Computed values

Q: What does PET-OMat-S (machine-learned potential) give for sodium replacing bismuth in rhombohedral Ba2BiTaO6 (1 in every 4 substituted)?
A: The substitution energy is 0.58 eV.

Task: estimate the r2SCAN meta-GGA result for the (100) surface of Ta2InSe2S2 (No. 44) (film 6.8 angstroms in thickness).
Answer: electron affinity 4.41 eV

Task: estimate the r2SCAN+SOC result for the (110) surface of La3Zn2 (I4/mmm) (7.9 Å film) (remark: doubtful).
Answer: density of states within about 0.2 eV of the Fermi level 0.825 states/eV per atom

Q: What does optPBE-vdW give for PdAuAgIn (No. 119)?
A: The density of states within about 0.2 eV of the Fermi level is 0.377 states/eV per atom and the mean Fermi velocity is 9.694 10⁵ m/s.

Q: What does rVV10 give for a neutral As interstitial in As (P-3m1) (36-atom cell, from the pure elements)?
A: The formation energy is 1.76 eV.

Q: What does DFT (PBEsol) give for a neutral copper vacancy defect (site 3 of 5) in SrMgCu10 (No. 47) (supercell size: 24 atoms)?
A: The density of states within about 0.4 eV of the Fermi level is 0.339 states/eV per atom.

Q: What does r2SCAN+rVV10 give for the (001) surface of Ag4Cu (No. 15) (film 6.9 angstroms in thickness)?
A: The work function is 4.58 eV.

Q: What does r2SCAN+SOC give for tin replacing aluminum (site 2 of 2) in Sr3LaTaAl3O12 (No. 38) (1 in every 6 substituted)?
A: The density of states within about 0.4 eV of the Fermi level is 0.324 states/eV per atom.